Computed values

1. silicon dangling bond with two O back-bonds and one Si back-bond near the SiO2/Si(111) interface, 1.4 Å into the amorphous SiO2 from interface 1, Fermi level at the VBM of Si, against H2 molecules: r2SCAN (remark: one site in one model; not checked against measurements) formation energy starting from the H-saturated site, charge state q = +1 1.18 eV, formation energy starting from the H-saturated site, charge state q = 0 1.50 eV
2. an N dangling bond (backed by two Si) near the interface of Si2N2O on Si(001), 4.7 Å into the amorphous Si2N2O from interface 2, Fermi level at the VBM of Si, against H2 molecules: HISS (remark: one site in one model; not checked against measurements) formation energy starting from the H-saturated site, charge state q = 0 2.93 eV, formation energy starting from the H-saturated site, charge state q = -1 2.85 eV
3. Ge dangling bond bonded to two Si atoms and one Ge atom near the interface between SiO2 and fully relaxed Si0.5Ge0.5(001), 1.4 Å into the Si0.5Ge0.5 from interface 1, Fermi level at the VBM of Si0.5Ge0.5, against H2 molecules: r2SCAN (remark: one site in one model; not checked against measurements) formation energy starting from the H-saturated site, charge state q = +1 0.98 eV, formation energy starting from the H-saturated site, charge state q = 0 0.75 eV, formation energy starting from the H-saturated site, charge state q = -1 1.13 eV
4. C3≡Si• dangling bond near the SiO2/4H-SiC(1-100) interface, 0.4 Å into the 4H-SiC from interface 2, Fermi level at the VBM of 4H-SiC, against H2 molecules: HSE06 (remark: one site in one model; not checked against measurements) formation energy starting from the H-saturated site, charge state q = +1 -0.90 eV, formation energy starting from the H-saturated site, charge state q = -1 4.38 eV